| formula | space group | system | theory | remark | result |
|---|---|---|---|---|---|
| Al4NP2Bi | P-4m2, #115 | cell parameters taken from Al4NP2Sb | DFT (PBEsol) | - | lowest optical phonon at the zone centre (negative if imaginary) 26.62 cm⁻¹ |
| GeSi11C2 | R3m, #160 | [0001] axis strained by -2.4%, remaining dimensions unchanged | OFR2 | - | density of states within about 0.4 eV of the Fermi level 0.089 states/eV per atom |
| ZnAlGaO4 | Imma, #74 | - | DFT (PBEsol) | - | highest zone-centre vibration of the computed cell 713.4 cm⁻¹; energy of mixing from ZnGa2O4 and ZnAl2O4 in the Fd-3m structure 7.106 meV/atom |
| Co5Ni | P4/mmm | on the lattice of Rh5Ni | HSE06 hybrid DFT | doubtful: the run may have ended in a false, metastable or unconverged electronic or spin state | lowest optical phonon at the zone centre (negative if imaginary) -130.5 cm⁻¹ |